Calculated properties

Task: estimate the r2SCAN result for CsSnGaF6 [P1, #1] (under uniaxial strain of -3.6% in the [001] direction) (remark: doubtful).
Answer: energy relative to the unstrained cell 1.068 meV/atom and uniaxial stress, positive in tension -0.501 GPa

Task: estimate the PET-OMAD-S (machine-learned potential) result for YGaH6 [R-3m, #166] (ε_biax = +2% in the (0001) plane).
Answer: energy relative to the unstrained cell 3.292 meV/atom and mean in-plane stress, positive in tension 3.190 GPa

Q: What does PBEsol give for Mg2GaPN4 [Pmn21, #31] (ε_biax = -1.6% in the (001) plane)?
A: The energy relative to the unstrained cell is 6.349 meV/atom and the mean in-plane stress, positive in tension is -5.926 GPa.

Task: estimate the PET-OMAD-S+D3(BJ) (machine-learned potential) result for Mg2Cd3S5 [R-3m] (+2% biaxial strain in the (10-10) plane).
Answer: energy relative to the unstrained cell 6.709 meV/atom and mean in-plane stress, positive in tension 2.896 GPa

Task: estimate the optB88-vdW result for half-Heusler ZrRhBi (ε_biax = -1% in the (001) plane).
Answer: energy relative to the unstrained cell 2.887 meV/atom and mean in-plane stress, positive in tension -2.072 GPa

Task: estimate the r2SCAN result for ScInAl2N4 [P-4m2, #115] (ε_biax = +1.6% in the (001) plane).
Answer: energy relative to the unstrained cell 3.713 meV/atom and mean in-plane stress, positive in tension 2.924 GPa

Q: What does SCAN+rVV10 give for Cs2TlCl3 [Immm] (+1.5% biaxial strain in the (001) plane, other dimensions held)?
A: The energy relative to the unstrained cell is 1.604 meV/atom and the mean in-plane stress, positive in tension is 0.560 GPa.

Task: estimate the LDA result for CuAl [Pm-3m, #221] (ε_biax = +2.4% in the (001) plane, all other strains zero) (remark: doubtful).
Answer: energy relative to the unstrained cell 9.807 meV/atom

Q: What does r2SCAN give for In2Al5As4P3 [R3m] (+0.5% biaxial strain in the (0001) plane)?
A: The energy relative to the unstrained cell is 0.597 meV/atom and the mean in-plane stress, positive in tension is 0.814 GPa.

Task: estimate the PBEsol result for MgZnO2 [R-3m] (+1.6% uniaxial strain along [0001], other dimensions held).
Answer: energy relative to the unstrained cell 1.930 meV/atom and uniaxial stress, positive in tension 5.044 GPa

Task: estimate the r2SCAN result for Cs3TaS2Se2 [Fmm2, #42] (ε_biax = +1% in the (001) plane).
Answer: energy relative to the unstrained cell 0.877 meV/atom and mean in-plane stress, positive in tension 0.349 GPa

Q: What does PET-OMat-S (machine-learned potential) give for cubic Ni4N (ε_biax = -2.4% in the (001) plane, all other strains zero)?
A: The energy relative to the unstrained cell is 18.82 meV/atom and the mean in-plane stress, positive in tension is -13.04 GPa.